{"compound": "3R-CuYO2", "system": "P-on-O substitution, sublattice concentration 1/26", "method": "HSE06", "substitution energy E_sub [eV]": 6.33}
{"compound": "Pt3Hf2Mg2", "space_group": "R3m, #160", "system": "Pb-on-Mg substitution (13-fold site), sublattice concentration 1/8", "method": "PET-MAD-S 1.6 (machine-learned potential)", "substitution energy E_sub [eV]": 1.59}
{"compound": "Ruddlesden–Popper Sr3Ti2O7", "space_group": "I4/mmm", "system": "K substituting for Sr (12-fold site), 1 in 6", "method": "MACE-MPA-0 (machine-learned potential)", "substitution energy E_sub [eV]": 4.06}
{"compound": "InRuBa2O6", "space_group": "Fm-3m, #225", "system": "Sn-on-In substitution, sublattice concentration 1/4", "method": "r²SCAN+rVV10", "remark": "not the ground state", "substitution energy E_sub [eV]": 0.22}
{"compound": "SrSi2-type barium silicide", "system": "Eu-on-Ba substitution, sublattice concentration 1/8", "method": "HSE06", "remark": "doubtful: it includes the strain energy of another functional's geometry", "substitution energy E_sub [eV]": -0.04}
{"compound": "Co2ZrSi2", "space_group": "I4/mmm", "system": "Ga substituting for Zr, 1 in 5", "method": "PBEsol", "substitution energy E_sub [eV]": 4.12}
{"compound": "CoMoNb2", "space_group": "Fm-3m, #225", "system": "Cr-on-Nb substitution, sublattice concentration 1/16", "method": "r²SCAN", "substitution energy E_sub [eV]": 0.87}
{"compound": "Bi4As2Se3", "space_group": "P-3m1", "system": "Sn substituting for As, 1 in 8", "method": "vdW-DF3-opt2", "substitution energy E_sub [eV]": 0.96}
{"compound": "AlPt3", "space_group": "P4/mbm, #127", "system": "Ag-on-Al substitution, sublattice concentration 1/8", "method": "PET-MAD-S 1.6 (machine-learned potential)", "remark": "doubtful", "substitution energy E_sub [eV]": 3.31}
{"compound": "chalcopyrite magnesium silicon diphosphide", "space_group": "I-42d, #122", "system": "Ta-on-Mg substitution, sublattice concentration 1/10", "method": "HSE06", "remark": "doubtful: it includes the strain energy of another functional's geometry", "substitution energy E_sub [eV]": 3.09}
{"compound": "Ca2RuIrSn4", "space_group": "Amm2", "system": "Sr substituting for Ca (next to 3 Ir and 10 Sn), 1 in 8", "method": "r²SCAN", "substitution energy E_sub [eV]": 0.18}
{"compound": "CdLiPSe4", "space_group": "I-4, #82", "system": "Pb-on-Li substitution, sublattice concentration 1/5", "method": "LDA", "remark": "doubtful: it includes the strain energy of another functional's geometry", "substitution energy E_sub [eV]": 2.84}